r2SCAN+D3(BJ) predicts that C2H8Cl2N4O2Zn (space group P-1) has a me* of 0.66 m₀.
WC predicts that Fe2Pd (space group P-3m1) has a net magnetic moment μ of 1.98 μB per atom.
PBEsol predicts that SrNiPdSn (space group P-6m2) has a calculated energy band gap of 0.00 eV.
r2SCAN gives Li2TlGaSe4 (space group Aem2) a me* of 0.24 m₀.
r2SCAN+rVV10 gives Ti2MnFeIr2Al2 (space group P-4m2) (remark: doubtful) a compression modulus of 169 GPa.
TPSS gives Ti4Ag3Au5 (space group I4mm) (I4mm-ordered, unlike-pair fraction 60%) a calculated energy band gap of 0.00 eV.
HSE06 predicts that La2Nb2O7 (space group C2/m) (remark: doubtful: a missing or small moment may come from starting with too little spin, or none) has a calculated smallest direct gap of 0.703 eV.
LDA gives RbTlIn2Cl4 (space group P2/m) (remark: doubtful) a harmonic mean of the directional hole effective masses of 0.371 m₀.
LDA gives Mg4Pb3S6Se (space group R3m) a me* of 0.77 m₀.
PBEsol predicts that AuAlS2 (space group I-42d) has a D_calc of 5.806 g/cm3, a ⟨dNN⟩ of 2.325 angstrom, a lattice parameter a of 5.569 angstrom, a length of lattice vector c of 10.63 angstrom and a mean Au-site bond distance (CN = 4) of 2.489 angstrom.
mBEEF predicts that Pd6Cu2B (space group Fm-3m) has a volume per atom of 13.6 A^3/atom.
HSE06 predicts that Rb2SbSeCl5 (space group I4mm) (+3.38% shear strain between [110] and [001]) has a calculated energy band gap of 1.18 eV.
PBEsol+SOC predicts that L21 MnCo2Al ((001) in-plane biaxial strain of +1.5%) has a net magnetic moment μ of 1.00 μB per atom. When unstrained MnCo2Al (Fm-3m) is measured, the saturation moment per atom is 1.01 μB (bulk).
r2SCAN predicts that NiAg2CuO4 (space group P2/m) ((001) in-plane biaxial strain of +1%) has a maximum distance from Ag to its first-shell neighbors of 2.084 angstrom and a strain perpendicular to the (001) plane of -0.485 %.
r2SCAN gives Ti2TaW6 (space group C2/m) an enthalpy of formation of -0.06 eV/atom.
r2SCAN predicts that Nb6Co7 μ phase (external pressure of 20 GPa) has a change in cell volume of -9.694 %.